Calculations on thermally driven ALD of Ni2Al3 on (10-11)-oriented, Al-terminated Ni2Al3 with the pulse sequence Ni(MeNC(Me)NMe)2 → Al(CH3)3 (doses: 10 Pa for 2 s then 100 Pa for 10 s, with 5 s purges, Me-amd: N,N'-dimethylacetamidinate) with a mean-field microkinetic model on r2SCAN+rVV10//rev-vdW-DF2 (worse than guessing on published processes) (remark: this model missed its lab check; growth from the precursor alone may be false; the precursor already loosens a ligand as it lands; the model has no sink for the precursor's carbon, so any that stays limits growth; saturation is unsure, as dense layers rebuild the surface; growth, with solid C favoured; the co-reactant alone keeps depositing its own metal; not yet steady) yield a net Al GPC at 300 °C of 4.1 atoms/nm² and a net Ni GPC at 300 °C of 2.7 atoms/nm².
With a mean-field microkinetic model on rev-vdW-DF2 (worse than guessing on published processes), we obtain for thermal ALD of CuAl2 on Al/Cu-terminated θ-CuAl2(101) from Cu(hfac)(vtms), then AlCl3, then H2 (doses: 10 Pa for 2 s then 100 Pa for 10 s then 100 Pa for 10 s, with 5 s purges, hfac: hexafluoroacetylacetonate, vtms: vinyltrimethylsilane, SiC5H12) (remark: this model missed its lab check; the precursor already loosens a ligand as it lands; the model has no sink for the precursor's carbon, so any that stays limits growth; saturation is unsure, as dense layers rebuild the surface; no growth of CuAl2, with solid C favoured; that may be false, as this functional puts deposition too far uphill; not yet steady) a net Al GPC at 200 °C of -0.013 atoms/nm² and a net Cu GPC at 200 °C of 0.00 atoms/nm².
Calculations on thermal ALD of NiAl on Al-terminated NiAl(100) from Ni(iPr-dad)2, then Al(N(CH3)2)3, then H2 (doses: 10 Pa for 2 s then 100 Pa for 10 s then 100 Pa for 10 s, with 5 s purges, iPr-dad: 1,4-diisopropyl-1,4-diazabutadiene) with a mean-field microkinetic model on r2SCAN+rVV10//rev-vdW-DF2 (worse than guessing on published processes) (remark: this model missed its lab check; the model has no sink for the precursor's carbon, so any that stays limits growth; the cycles deposit an excess of the co-reactant's metal, with solid AlN favoured; the co-reactant alone keeps depositing its own metal) yield a net Al GPC at 300 °C of 3.6 atoms/nm², a net Ni GPC at 300 °C of 0.00 atoms/nm², a net Al GPC at 400 °C of 11 atoms/nm² and a net Ni GPC at 400 °C of 0.00 atoms/nm².